DFT results

Q: What does PET-OMat-S (machine-learned potential) give for CoCuAl3 (space group I4mm) (remark: doubtful: it relaxed to a cell whose proportions differ from the given one's by over 8%)?
A: The lowest optical phonon at the zone centre (negative if imaginary) is 136.2 cm⁻¹.

Q: What does DFT (r2SCAN) give for CoPtNi4Al8 (space group P2/m)?
A: The density is 6.299 g/cm³, the mean distance to the nearest neighbour is 2.417 Å, the lattice constant a is 6.920 Å, the lattice constant b is 4.054 Å, the lattice constant c is 7.041 Å and the β of the conventional cell is 109.9 °.